Simulation summary

Compound	Symmetry	Case	Theory	Remark	Result
gaseous GaH3(PH3)⁺	-	doublet, in loosely held pieces, cation of: trihydrido(phosphine)gallium	ωB97X-D3(BJ)	-	d_min(Ga–H) 1.567 Å; R_Ga–P 2.480 Å
amorphous In-Ga-Zn oxide (In:Ga:Zn = 2:2:1)	-	Ga atom (bonded to 4 O; 3.07 Å from the defect) at interstitial H (charge -1; as H on metal; nearest metals In at 1.9 Å, In at 2.0 Å, Ga at 2.6 Å, Ga at 3.1 Å and In at 3.1 Å)	LAK on r2SCAN geometries	such values missed their lab check; a learned potential made the glass; usually not the lowest form at this charge	gallium-71 quadrupolar coupling C_Q 10.3 MHz
Ir	#225	suspended 0.97 nm diameter [110]-oriented nanowire, 14 atoms per repeat	PBEsol on rescaled r2SCAN geometries	this method missed its lab check on elements' work functions	work function 5.34 eV
Si at the Al/TiN coincidence phase boundary with (111) planes facing each other and Ti-terminated TiN	-	one solute atom per 0.90 nm², matched at 13:12 surface cells, rotated by 16.1°, TiN strained by -1.7% and -1.7%	DFT (r2SCAN)	not checked against measurements; an idealized interface, with no sites tried inside the TiN	lowest segregation energy, referenced to a substitutional site in bulk Al (negative values favour segregation) -0.63 eV
O vacancy next to 2 substitutional N on 2 neighboring O sites, near the interface of amorphous HfO2 on amorphous In2O3	-	0.6 Å into the amorphous In2O3 from interface 1	hybrid DFT (HSE06)	one site in one model; a lower structure may be missing; the defect moves or rebonds away from this site; an unsure charge correction; not checked against measurements	passivation energy E_pass with N2 and O2 molecules as atom reservoirs, negative for exothermic, at mid-gap EF of amorphous In2O3 5.11 eV
bond-breaking step that turns adsorbed CH2CHCHC into adsorbed CHCHCHC plus hydrogen adatom on Al/Ir-terminated IrAl(110)	-	-	harmonic transition-state theory on RPBE//rev-vdW-DF2	-	lg(k_fwd/s⁻¹) at 200 °C 7.3; lg(k_fwd/s⁻¹) at 300 °C 8.4; lg(k_fwd/s⁻¹) at 400 °C 9.2; 300 °C reverse rate constant per site at unit coverages, log10(k/s⁻¹) 5.8
scission of CH2NH2* into CHNH2* and H* on Si-terminated MnP-type RhSi(011) (cell axes ordered b < a < c)	-	-	harmonic transition-state theory on r2SCAN+rVV10//rev-vdW-DF2	the same calculation in rev-vdW-DF2 missed its lab check on barriers	lg(k_fwd/s⁻¹) at 200 °C 5.9; lg(k_fwd/s⁻¹) at 300 °C 7.2; lg(k_fwd/s⁻¹) at 400 °C 8.2; 300 °C reverse rate constant per site at unit coverages, log10(k/s⁻¹) 9.3
gas-phase reaction AlH3(NMe3) → AlH2(NMe3) + H	-	-	a collision-limit estimate on r2SCAN-D4//PBE0-D3(BJ)	not checked against measurements	log10 of an upper bound on the high-pressure rate constant in s⁻¹ at 200 °C -21.7; log10 of an upper bound on the high-pressure rate constant in s⁻¹ at 300 °C -14.9; log10 of an upper bound on the high-pressure rate constant in s⁻¹ at 400 °C -10.2
planar-constrained hexagonal h-ZnO with 16.7% of the cations replaced by Mg	-	clamped to the wurtzite phase's (0001) plane at +3% biaxial strain, one quasi-random Zn40Mg8O48 cell	r2SCAN+rVV10	-	effective coordination number around Zn 3.8; average bond length lav of Zn 1.961 Å; effective coordination number around Mg 4.3; average bond length lav of Mg 1.981 Å; effective coordination number around O 3.9; average bond length lav of O 1.965 Å
Rh	#225	brittle cleavage on a (111) plane containing an interstitial nitrogen layer, 4.0 N per nm² or 1 per 4 primitive cells of the plane, neutral cell, cut between atomic planes 2.19 Å apart	DFT (r2SCAN)	not checked against measurements	relaxed ΔW_sep per N atom (bulk-to-surface E_seg, negative if embrittling) -2.17 eV; relative change in relaxed W_sep vs. the pure crystal -30.6 %; energy per unit cross-sectional area to cleave into two relaxed surfaces 3.15 J/m²
TiSi2	#70	carbon trapped by the silicon vacancy, C next to 3 Si and 1 Ti, including the vacancy's formation, C taken from CH4 with release of H2, removed Si referred to the pure element	DFT (r2SCAN)	not checked against measurements	solution energy E_sol excluding zero-point energy 4.29 eV; E_sol (with ZPE) 3.71 eV
gas-phase ion-pair dissociation e⁻ + SF3Br → SF3⁺ + Br⁻ + e⁻	-	-	B2GP-PLYP-D3(BJ)//ωB97X-D3(BJ)	not checked against measurements	thermochemical threshold at 0 K 6.82 eV